ordered Si₀.₇₅Ge₀.₂₅SSe (space group P1) was studied in r2SCAN+D3(BJ), where its mean electron effective mass equals 0.91 electron masses.
NbPo₂H (space group R3m) was studied in rVV10, where its mean electron effective mass equals 0.45 electron masses.
MgTeMoO₆ (space group P2₁2₁2) was studied in HISS+SOC, where its mean electron effective mass equals 1.47 electron masses.
ordered Cd₀.₂Zn₀.₈O (space group I4̄) was studied in r2SCAN, where its mean electron effective mass equals 0.14 electron masses.
Within PBEsol, ordered In₀.₅Al₀.₅P₀.₇₅Sb₀.₂₅ (space group Cm) is found to have a mean electron effective mass of 0.13 electron masses.
Within r2SCAN, Cd3SSeTe (space group P63mc) is found to have a mean electron effective mass of 0.11 electron masses.
Au₃VSe₄ (space group P4̄3m) was studied in AM05+U, where its mean electron effective mass equals 0.62 electron masses.
Sc₅AgSe₄S₄ (space group Imm2) was studied in PBEsol, where its mean electron effective mass equals 0.57 electron masses.
AgCuIn₂TeS₃ (space group Cm) was studied in r2SCAN (remark: doubtful: the gap is so narrow that the bands may be inverted), where its mean electron effective mass equals 0.07 electron masses.
Ca₂PbI₆ (space group P3̄1m) was studied in HISS+SOC, where its mean electron effective mass equals 0.83 electron masses.
RaCa₂Sb₂ (space group P3̄m1) was studied in r2SCAN, where its mean electron effective mass equals 0.54 electron masses.
ordered In₁.₅Ga₀.₅S₃ (space group P1) was studied in PBEsol, where its mean electron effective mass equals 0.20 electron masses.
Ba₂SiTeS₃ (space group Cc) was studied in PBEsol, where its mean electron effective mass equals 1.05 electron masses.
Within rVV10, SrTl₂O₂ (space group R3̄m) is found to have a mean electron effective mass of 0.24 electron masses.
InAlSe2 (space group Cc) was studied in PBEsol, where its mean electron effective mass equals 0.26 electron masses.
Se₅S₃ (space group P1) was studied in r2SCAN+D3(BJ), where its mean electron effective mass equals 0.31 electron masses.
In₂SnGeO₇ (space group Cm) was studied in r2SCAN, where its mean electron effective mass equals 0.25 electron masses.
Within LDA, a freestanding sheet of ScTl₅S₄ (space group C2/m) (2-layer stack) is found to have a mean electron effective mass of 0.36 electron masses.
Within PBEsol, a freestanding sheet of PbZnTe₂ (space group P3m1) (2-layer stack) is found to have a mean electron effective mass of 0.08 electron masses.
Cs₃AgF₄ (space group Immm) was studied in r2SCAN, where its mean electron effective mass equals 0.65 electron masses.
Within r2SCAN, ordered Cs₁.₅K₀.₅AuP (space group Pm) is found to have a mean electron effective mass of 0.43 electron masses.
Rb4KI5 (space group I4/mmm) was studied in LDA, where its mean electron effective mass equals 0.32 electron masses.
Within HSE06+D3(BJ), a freestanding sheet of MnS₂O₆F₂ (space group P3̄) (layer number N = 1) is found to have a mean electron effective mass of 0.63 electron masses.
Within r2SCAN, GaAlS₃ (space group Pnma) is found to have a mean electron effective mass of 0.55 electron masses.
MgSn₂O₃ (space group Pmmn) was studied in r2SCAN+D3(BJ), where its mean electron effective mass equals 0.38 electron masses.
Within r2SCAN+rVV10, GeBiSbTe₄ (space group P2₁/m) is found to have a mean electron effective mass of 0.11 electron masses.
TlCdSbCl6 (space group P312) was studied in SCAN, where its mean electron effective mass equals 1.18 electron masses.
Within HSE06+D3, As₂OSe₂ (space group C2/m) is found to have a mean electron effective mass of 0.42 electron masses.
Within HSE06, beta-CuCNS (space group R3m) is found to have a mean electron effective mass of 0.51 electron masses.
K₃NbSe₂Te₂ (space group Fmm2) was studied in HISS, where its mean electron effective mass equals 0.99 electron masses.
Within TASK, Ga₃AlIn₂Sb₃As₃ (space group P1) (remark: doubtful) is found to have a mean electron effective mass of 0.06 electron masses.
Ba₃Sr₃BiSb₂Cl₃ (space group Cm) was studied in r2SCAN (remark: doubtful), where its mean electron effective mass equals 0.45 electron masses.